DFT results

[MACE-MPA-0 (machine-learned potential)] Cu2CdSnSSe3 in Cm, uniaxial strain ε = +3% along [010]: lowest optical phonon at the zone centre (negative if imaginary) = 51.72 cm⁻¹